We ran vdW-DF2 on NbTi3C4 (Pmmm) and found that its density of states within about 0.2 eV of the Fermi level is 0.276 states/eV per atom. We ran LDA on Mg2Sc3Cu (P4/mmm) and found that its density of states within about 0.2 eV of the Fermi level is 1.072 states/eV per atom. We ran r²SCAN on CoAlSi (P21/m) (at 3 GPa) and found that its density of states within about 0.2 eV of the Fermi level is 0.443 states/eV per atom. When BaInGa3 (I-4m2) ((001) in-plane biaxial strain of +1%) is calculated with rev-vdW-DF2, the density of states within about 0.2 eV of the Fermi level is 0.280 states/eV per atom, the energy relative to the unstrained cell is 0.951 meV/atom and the mean in-plane stress, positive in tension is 0.682 GPa. We ran LDA on Zr2SSe2Te (Cm) (ε_[010] = -1%, uniaxial) and found that its density of states within about 0.2 eV of the Fermi level is 0.126 states/eV per atom. When IrAu3 (Pm-3m) (on the lattice of IrPd3) is calculated with PBEsol (remark: doubtful), the density of states within about 0.2 eV of the Fermi level is 0.746 states/eV per atom. We ran r²SCAN on niobium disilicide (Cmcm) (+2.4% biaxial (001) strain at constant perpendicular cell length) and found that its density of states within about 0.2 eV of the Fermi level is 0.398 states/eV per atom, its energy relative to the unstrained cell is 18.08 meV/atom and its mean in-plane stress, positive in tension is 7.598 GPa. When Pt3Se4Te2 (P3m1) is calculated with r2SCAN+D3(BJ), the density of states within about 0.2 eV of the Fermi level is 0.282 states/eV per atom. When ScPdAg (I4mm) is calculated with HISS, the density of states within about 0.2 eV of the Fermi level is 0.478 states/eV per atom and the mean Fermi velocity is 5.490 10⁵ m/s. We ran PBEsol on SnB (R3m) and found that its density of states within about 0.2 eV of the Fermi level is 0.268 states/eV per atom, its mean Fermi velocity is 10.48 10⁵ m/s, its Drude plasma energy (mean over directions) is 7.440 eV, its Drude plasma energy (in the basal plane) is 8.244 eV, its Drude plasma energy (along c) is 5.489 eV and its resistivity times mean free path, ρλ (mean over directions) is 11.19 10⁻¹⁶ Ω m². When MgLa2Y (P4mm) ((001) in-plane biaxial strain of -1.6%) is calculated with LDA, the density of states within about 0.2 eV of the Fermi level is 1.218 states/eV per atom, the mean Fermi velocity is 2.843 10⁵ m/s, the energy relative to the unstrained cell is 1.598 meV/atom and the mean in-plane stress, positive in tension is -0.508 GPa. We ran r²SCAN on HfTiMo2Si4 (Pm) and found that its density of states within about 0.2 eV of the Fermi level is 0.419 states/eV per atom.